Q: What does r²SCAN give for NbNi4 (space group Imma)?
A: The electric field gradient (EFG) V_zz at niobium nuclei is -0.68 ×10²¹ V/m², the EFG asymmetry (Nb) is 0.43, the Nb quadrupolar coupling constant C_Q (absolute value) is 5.24 MHz and the max. NQR freq. (Nb) is 0.859 MHz.

Q: What does r²SCAN give for Sr2CuZnGa2 (space group Ibam)?
A: The electric field gradient (EFG) V_zz at strontium nuclei is 1.46 ×10²¹ V/m², the EFG asymmetry (Sr) is 0.02, the Sr quadrupolar coupling constant C_Q (absolute value) is 10.8 MHz, the max. NQR freq. (Sr) is 1.80 MHz, the electric field gradient (EFG) V_zz at copper nuclei is -0.36 ×10²¹ V/m² and the EFG asymmetry (Cu) is 0.57.

Q: What does r²SCAN give for TaAu4Zn5 (space group P4/mmm)?
A: The electric field gradient (EFG) V_zz at tantalum nuclei is 18.6 ×10²¹ V/m², the EFG asymmetry (Ta) is 0.00, the Ta quadrupolar coupling constant C_Q (absolute value) is 1426 MHz and the max. NQR freq. (Ta) is 306 MHz.

Task: estimate the r²SCAN result for LaMnSi2 (space group Pnma).
Answer: electric field gradient (EFG) V_zz at lanthanum nuclei -4.02 ×10²¹ V/m², EFG asymmetry (La) 0.55, La quadrupolar coupling constant C_Q (absolute value) 20.0 MHz, max. NQR freq. (La) 4.15 MHz, electric field gradient (EFG) V_zz at manganese nuclei -2.67 ×10²¹ V/m² and EFG asymmetry (Mn) 0.50

Task: estimate the r²SCAN result for HoOF (space group R-3m).
Answer: electric field gradient (EFG) V_zz at oxygen nuclei -0.53 ×10²¹ V/m², EFG asymmetry (O) 0.00, O quadrupolar coupling constant C_Q (absolute value) 0.331 MHz, max. NQR freq. (O) 0.099 MHz, electric field gradient (EFG) V_zz at fluorine nuclei 1.07 ×10²¹ V/m² and EFG asymmetry (F) 0.00

Task: estimate the r²SCAN result for AgZrSnS4 (space group Imma).
Answer: electric field gradient (EFG) V_zz at silver nuclei -1.19 ×10²¹ V/m², EFG asymmetry (Ag) 0.59, electric field gradient (EFG) V_zz at zirconium nuclei -3.80 ×10²¹ V/m², EFG asymmetry (Zr) 0.09, Zr quadrupolar coupling constant C_Q (absolute value) 16.2 MHz and max. NQR freq. (Zr) 4.85 MHz

Q: What does r²SCAN give for NaTmS2 (space group R-3m)?
A: The electric field gradient (EFG) V_zz at sodium nuclei is -0.196 ×10²¹ V/m², the EFG asymmetry (Na) is 0.00, the Na quadrupolar coupling constant C_Q (absolute value) is 0.492 MHz, the max. NQR freq. (Na) is 0.246 MHz, the electric field gradient (EFG) V_zz at sulfur nuclei is -0.05 ×10²¹ V/m² and the EFG asymmetry (S) is 0.00.

Task: estimate the r²SCAN result for Ti6NbZn (space group P4/mmm).
Answer: electric field gradient (EFG) V_zz at niobium nuclei -5.93 ×10²¹ V/m², EFG asymmetry (Nb) 0.00, Nb quadrupolar coupling constant C_Q (absolute value) 45.9 MHz, max. NQR freq. (Nb) 7.65 MHz, electric field gradient (EFG) V_zz at zinc nuclei 1.70 ×10²¹ V/m² and EFG asymmetry (Zn) 0.00

Task: estimate the r²SCAN+rVV10 result for C16H8Cl2N2O2S2 (space group P-1).
Answer: electric field gradient (EFG) V_zz at chlorine nuclei 35.2 ×10²¹ V/m², EFG asymmetry (Cl) 0.12, Cl quadrupolar coupling constant C_Q (absolute value) 69.5 MHz and max. NQR freq. (Cl) 34.8 MHz

Task: estimate the r²SCAN result for Cd2RhF8 (space group C2/m).
Answer: electric field gradient (EFG) V_zz at cadmium nuclei 6.10 ×10²¹ V/m², EFG asymmetry (Cd) 0.49, electric field gradient (EFG) V_zz at rhodium nuclei -21.1 ×10²¹ V/m² and EFG asymmetry (Rh) 0.42

Q: What does r²SCAN give for SrPd4Ga6 (space group P-6m2)?
A: The electric field gradient (EFG) V_zz at strontium nuclei is -3.39 ×10²¹ V/m², the EFG asymmetry (Sr) is 0.00, the Sr quadrupolar coupling constant C_Q (absolute value) is 25.0 MHz and the max. NQR freq. (Sr) is 4.17 MHz.

Q: What does r²SCAN+rVV10 give for CsNaAl2Br8 (space group R-3)?
A: The electric field gradient (EFG) V_zz at cesium nuclei is -0.66 ×10²¹ V/m², the EFG asymmetry (Cs) is 0.00, the Cs quadrupolar coupling constant C_Q (absolute value) is 0.055 MHz, the max. NQR freq. (Cs) is 0.012 MHz, the electric field gradient (EFG) V_zz at sodium nuclei is -0.068 ×10²¹ V/m² and the EFG asymmetry (Na) is 0.00.

Task: estimate the r²SCAN+rVV10 result for In2GeTe (space group I-42d).
Answer: electric field gradient (EFG) V_zz at indium nuclei -22.4 ×10²¹ V/m², EFG asymmetry (In) 0.47, In quadrupolar coupling constant C_Q (absolute value) 417 MHz, max. NQR freq. (In) 68.3 MHz, electric field gradient (EFG) V_zz at germanium nuclei -0.40 ×10²¹ V/m² and EFG asymmetry (Ge) 0.00

Task: estimate the r²SCAN+U result for vanadium trifluoride (space group I41/a).
Answer: electric field gradient (EFG) V_zz at vanadium nuclei -8.19 ×10²¹ V/m², EFG asymmetry (V) 0.34, V quadrupolar coupling constant C_Q (absolute value) 10.3 MHz and max. NQR freq. (V) 2.18 MHz

Task: estimate the r²SCAN result for Cu2Nb8O21 (space group C2/m).
Answer: electric field gradient (EFG) V_zz at copper nuclei 4.59 ×10²¹ V/m², EFG asymmetry (Cu) 0.71, Cu quadrupolar coupling constant C_Q (absolute value) 24.4 MHz and max. NQR freq. (Cu) 13.2 MHz

Task: estimate the r²SCAN result for Li2WO3(TeO3) (space group P21/c).
Answer: electric field gradient (EFG) V_zz at tungsten nuclei 22.0 ×10²¹ V/m², EFG asymmetry (W) 0.68, electric field gradient (EFG) V_zz at tellurium nuclei -49.1 ×10²¹ V/m² and EFG asymmetry (Te) 0.31

Task: estimate the r²SCAN result for BaGaSbO5 (space group C2/c).
Answer: electric field gradient (EFG) V_zz at barium nuclei 21.1 ×10²¹ V/m², EFG asymmetry (Ba) 0.10, Ba quadrupolar coupling constant C_Q (absolute value) 121 MHz, max. NQR freq. (Ba) 60.4 MHz, electric field gradient (EFG) V_zz at gallium nuclei -1.92 ×10²¹ V/m² and EFG asymmetry (Ga) 0.75

Q: What does r²SCAN+U give for Na2CuSi4O10 (space group P-1)?
A: The electric field gradient (EFG) V_zz at copper nuclei is -14.6 ×10²¹ V/m², the EFG asymmetry (Cu) is 0.11, the Cu quadrupolar coupling constant C_Q (absolute value) is 77.7 MHz and the max. NQR freq. (Cu) is 38.9 MHz.

Q: What does r²SCAN+rVV10 give for C7H6Cl3NO3 (space group P212121)?
A: The electric field gradient (EFG) V_zz at nitrogen nuclei is -9.52 ×10²¹ V/m², the EFG asymmetry (N) is 0.22, the N quadrupolar coupling constant C_Q (absolute value) is 4.70 MHz and the max. NQR freq. (N) is 3.79 MHz.

Q: What does r²SCAN give for GdCdSn2 (space group P4/mmm)?
A: The electric field gradient (EFG) V_zz at tin nuclei is 19.2 ×10²¹ V/m² and the EFG asymmetry (Sn) is 0.43.

Task: estimate the r²SCAN result for Ca2Rh2Ge (space group Fdd2).
Answer: electric field gradient (EFG) V_zz at germanium nuclei -11.6 ×10²¹ V/m², EFG asymmetry (Ge) 0.40, Ge quadrupolar coupling constant C_Q (absolute value) 55.0 MHz and max. NQR freq. (Ge) 9.06 MHz

Q: What does r²SCAN+U+rVV10 give for MnSn2(BO3)2 (space group C2/m)?
A: The electric field gradient (EFG) V_zz at boron nuclei is 2.68 ×10²¹ V/m², the EFG asymmetry (B) is 0.05, the B quadrupolar coupling constant C_Q (absolute value) is 2.63 MHz and the max. NQR freq. (B) is 1.32 MHz.

Q: What does r²SCAN give for Ru2FeAl (space group P4/mmm)?
A: The electric field gradient (EFG) V_zz at aluminum nuclei is 0.27 ×10²¹ V/m², the EFG asymmetry (Al) is 0.00, the Al quadrupolar coupling constant C_Q (absolute value) is 0.960 MHz and the max. NQR freq. (Al) is 0.288 MHz.

Task: estimate the r²SCAN result for Y3FePt12 (space group P4/mmm).
Answer: electric field gradient (EFG) V_zz at iron nuclei -1.44 ×10²¹ V/m² and EFG asymmetry (Fe) 0.00

Q: What does r²SCAN give for K3TiOF5 (space group Cm)?
A: The electric field gradient (EFG) V_zz at titanium nuclei is -6.89 ×10²¹ V/m², the EFG asymmetry (Ti) is 0.05, the Ti quadrupolar coupling constant C_Q (absolute value) is 41.1 MHz, the max. NQR freq. (Ti) is 8.81 MHz, the electric field gradient (EFG) V_zz at oxygen nuclei is -2.68 ×10²¹ V/m² and the EFG asymmetry (O) is 0.26.

Task: estimate the r²SCAN+U result for potassium nickel phosphate (space group Pna21).
Answer: electric field gradient (EFG) V_zz at potassium nuclei 2.76 ×10²¹ V/m², EFG asymmetry (K) 0.46, K quadrupolar coupling constant C_Q (absolute value) 4.02 MHz, max. NQR freq. (K) 2.08 MHz, electric field gradient (EFG) V_zz at nickel nuclei 5.83 ×10²¹ V/m² and EFG asymmetry (Ni) 0.38

Task: estimate the r²SCAN result for Bi2V3S6 (space group P63/mcm).
Answer: electric field gradient (EFG) V_zz at bismuth nuclei 81.9 ×10²¹ V/m², EFG asymmetry (Bi) 0.01, Bi quadrupolar coupling constant C_Q (absolute value) 836 MHz, max. NQR freq. (Bi) 139 MHz, electric field gradient (EFG) V_zz at vanadium nuclei -4.54 ×10²¹ V/m² and EFG asymmetry (V) 0.59

Q: What does r²SCAN+rVV10 give for C14H13AgBF4N5 (space group P-1)?
A: The electric field gradient (EFG) V_zz at silver nuclei is -21.9 ×10²¹ V/m², the EFG asymmetry (Ag) is 0.47, the electric field gradient (EFG) V_zz at boron nuclei is -0.051 ×10²¹ V/m², the EFG asymmetry (B) is 0.78, the B quadrupolar coupling constant C_Q (absolute value) is 0.050 MHz and the max. NQR freq. (B) is 0.027 MHz.

Q: What does r²SCAN give for Pd9InBi2 (space group P4/mmm)?
A: The electric field gradient (EFG) V_zz at indium nuclei is 0.00 ×10²¹ V/m², the electric field gradient (EFG) V_zz at bismuth nuclei is 4.11 ×10²¹ V/m², the EFG asymmetry (Bi) is 0.00, the Bi quadrupolar coupling constant C_Q (absolute value) is 41.9 MHz and the max. NQR freq. (Bi) is 6.98 MHz.

Q: What does r²SCAN give for HfNi15Al4 (space group P4/mmm)?
A: The electric field gradient (EFG) V_zz at hafnium nuclei is 1.25 ×10²¹ V/m², the EFG asymmetry (Hf) is 0.00, the Hf quadrupolar coupling constant C_Q (absolute value) is 102 MHz and the max. NQR freq. (Hf) is 21.8 MHz.

Task: estimate the r²SCAN result for BaSrGa2Si2 (space group P63/mmc).
Answer: electric field gradient (EFG) V_zz at silicon nuclei -1.59 ×10²¹ V/m² and EFG asymmetry (Si) 0.00

Task: estimate the r²SCAN result for Cs3RbV2O7 (space group C2/m).
Answer: electric field gradient (EFG) V_zz at rubidium nuclei 6.21 ×10²¹ V/m², EFG asymmetry (Rb) 0.35, Rb quadrupolar coupling constant C_Q (absolute value) 20.0 MHz, max. NQR freq. (Rb) 10.2 MHz, electric field gradient (EFG) V_zz at vanadium nuclei 3.66 ×10²¹ V/m² and EFG asymmetry (V) 0.31